gas-phase abstraction reaction of ZrCl4 with SiH3 to give ZrCl3 and SiH3Cl by transition-state theory with Eckart tunneling on r²SCAN-D4//ωB97X-D3(BJ) (remark: not checked against measurements) => log₁₀ of the rate coefficient in cm³ molecule⁻¹ s⁻¹ at 100 °C in the high-pressure limit -14.8, log₁₀ of the rate coefficient in cm³ molecule⁻¹ s⁻¹ at 200 °C in the high-pressure limit -14.2, log₁₀ of the rate coefficient in cm³ molecule⁻¹ s⁻¹ at 300 °C in the high-pressure limit -13.9, log₁₀ of the rate coefficient in cm³ molecule⁻¹ s⁻¹ at 400 °C in the high-pressure limit -13.6
amorphous InGaZnO4 (cooled at 3 K/ps), In atom (with a share of the trapped electrons; neighbours O at 2.07, 2.10 and 2.36 Å; nearest metal In at 2.93 Å; 1.79 Å from the defect) at an O vacancy holding one H (charge -1; as H on metal; the missing O was bonded to 2 In and 1 Zn; nearest metals In at 1.8 Å, In at 1.8 Å, Zn at 2.0 Å, Ga at 3.0 Å and Ga at 3.4 Å) by r2SCAN meta-GGA (remark: not checked against measurements; a learned potential made the glass; metals trap two of the electrons, and in HSE06 such forms are almost never as stable as charge +1; without the cell's charged background, about 0.2 eV higher per unit of positive charge; with the core hole its sign may differ) => In 1s binding energy shift in the initial-state approximation, relative to the In mean in the pristine film 0.11 eV, initial-state In 1s core-level binding energy shift relative to the same atom in the defect-free structure 0.17 eV
a vacancy of N at the 180° domain wall on (10-10) in wurtzite AlN, the zigzag inversion boundary IDB*, charge +3, one defect per 185 Å² of wall, wall moving held flat by LDA on r²SCAN+rVV10 geometries (remark: not checked against measurements; the path didn't fully converge; uncorrected for its images' field, which can attract the wall) => domain-wall step barrier through the defect, easier direction 3.998 eV, energy barrier for the domain wall to step through the defect in the harder direction 4.968 eV, overall barrier to wall passage through the defect, lower-barrier direction 6.314 eV, maximum cumulative energy rise as the domain wall passes the defect, harder direction 6.324 eV
tetragonal Mg2Rh (space group I4/mmm), averaged over orientations, single crystal with fully diffuse surfaces by RPBE + a Boltzmann size-effect model (remark: not checked against measurements; its bulk resistivity comes from a calculation that missed its lab check) => line resistivity at 295 K (5 nm CD, aspect ratio 1) 33.1 μΩ-cm, line resistivity at 295 K (10 nm CD, aspect ratio 1) 20.0 μΩ-cm, line resistivity at 295 K (20 nm CD, aspect ratio 1) 13.3 μΩ-cm, line resistivity at 295 K (50 nm CD, aspect ratio 1) 9.25 μΩ-cm